tetragonal Cu₂SiO₄ in P4₂/nnm
functional: r2SCAN+U+rVV10
lead of the best altermagnetic order over the best other: -2.0 meV per magnetic atom

monoclinic Cu₃O₄ in P2₁
functional: r2SCAN+U
lead of the best altermagnetic order over the best other: -9.6 meV per magnetic atom